Simulation summary

At the PBEsol level, intermetallic VW8Mo4 (0001) in R-3m (film thickness 11.7 Å) shows a calculated electronic band gap of 0.0 eV. According to HSE06, the (010) face of titanium vanadium oxide (TiVO4) in Imm2 (film thickness 7.5 Å) has a calculated electronic band gap of 1.5 eV. According to HISS, a sheet of AgBrCl in Cm (3-layer slab) has a calculated electronic band gap of 0.0 eV. At the HSE06 level, hexagonal LaH3O3 (0001) (film thickness 5.7 Å) shows a calculated electronic band gap of 5.4 eV. At the LDA level, a sheet of MnSn2O2Cl2 in C2/m (1 ML) (remark: not the ground state) shows a calculated electronic band gap of 0.8 eV. According to HSE06+D3(BJ), a sheet of Sn3Ge2Se10 in C2/m (1 layer) has a calculated electronic band gap of 0.9 eV. According to HSE06, the (110) surface of Co2PtAl3 in P4/mmm (7.9 Å film) has a calculated electronic band gap of 0.0 eV. At the HSE06 level, the (10-10) face of yttrium zinc germanide (Y2Zn6Ge3) in P-62m (film thickness 12.9 Å) shows a calculated electronic band gap of 0.0 eV. According to HSE06, intermetallic Ta3W4Mo2 (0001) in P-3m1 (film thickness 16.5 Å) has a calculated electronic band gap of 0.0 eV. According to HSE03, intermetallic WCoPt2 (100) in I4/mmm (film thickness 3.8 Å) has a calculated electronic band gap of 0.0 eV. At the HSE06 level, CaAl2Si2-type BaMg2As2 (11-20) in P-3m1 (film thickness 13.4 Å) shows a calculated electronic band gap of 1.9 eV. According to LDA, barium scandium oxide (Ba2ScO4) in I4/mmm has a calculated electronic band gap of 0.0 eV. At the HSE06 level, the (010) face of magnesium cadmium zinc sulfide (Mg2Cd2ZnS5) in Cm (film thickness 6.0 Å) shows a calculated electronic band gap of 3.5 eV. According to MS-B86bl, the (110) face of hafnium titanium niobium silicide (HfTiNbSi6) in Imm2 (film thickness 9.1 Å) has a calculated electronic band gap of 0.0 eV. According to HSE06, vanadium iridium telluride (V2IrTe6) in C2/m has a calculated electronic band gap of 0.0 eV. According to HSE06+D3(BJ), Nb2CSe2 in P-3m1 has a calculated electronic band gap of 0.0 eV.